PBEsol gives monoclinic AuSn4InSb4 [P2, monoclinic] (under 3 GPa pressure) a lattice parameter a of 6.511 Å, a lattice parameter b of 6.420 Å, a cell length c of 6.530 Å, a volumetric mass density of 8.370 g/cm³, a ⟨d_NN⟩ of 2.888 Å and a minimum distance from Au to its nearest neighbors of 2.852 Å.